PBEsol gives CsNaCdO₂ [C2/m, #12] a calculated electronic band gap of 1.2 eV. LDA predicts that MgZn₇SSe₇ [P3m1, #156] has a calculated electronic band gap of 1.1 eV. r²SCAN+D4 gives zinc-blende AlAs (-1% equibiaxial strain in (111)) an εs of 10. Experimentally, unstrained AlAs (zincblende, F-43m) has a static permittivity of 10.1 (300 K). r²SCAN-L gives Ni₂Al [Cmc2₁, #36] (external pressure of 5 GPa) a volume per atom of 11 Å³/atom. r²SCAN predicts that BeZn₂CdS₄ [P-42m, #111] has an effective mass of electrons of 0.23 m_0. EV93 predicts that ZrMoSe₂Te₂ [P-6m2, #187] has a density of states within about 0.2 eV of the Fermi energy of 0.548 states/eV per atom. SevenNet-l3i5+D3(BJ) (machine-learned potential) predicts that GaIn4P2As3 [Imm2] (+2% biaxial strain in the (001) plane) has a volume per atom of 27 Å³/atom. PET-OMAD-S (machine-learned potential) gives Cu₂ZnSnSe₂Te₂ [Fmm2, #42] a shear modulus (VRH average) of 20.95 GPa, a Young's modulus (Voigt–Reuss–Hill average) of 55.92 GPa, a polycrystalline Poisson's ratio ν (Hill average) of 0.335, a longitudinal wave velocity of the polycrystalline aggregate of 3.765 km s⁻¹, a shear sound speed (polycrystalline) of 1.877 km s⁻¹ and a Debye temperature from elastic wave velocities of 213.6 K. optB86b-vdW predicts that Si5GeSn4 [R3m] has a density of states within about 0.2 eV of the Fermi energy of 0.028 states/eV per atom. PET-OMat-S (machine-learned potential) gives ordered Sc₀.₅In₀.₅N [P3m1, #156] (under uniaxial strain of -4.5% in the [1-100] direction) a volume per atom of 15 Å³/atom. PBEsol predicts that SrIrZn [Imma] has a bulk elastic modulus of 98 GPa. PBEsol gives CdHg₂S₃ [P3m1, #156] (remark: without LO-TO splitting) an ω_max(Γ) of 283 cm-1.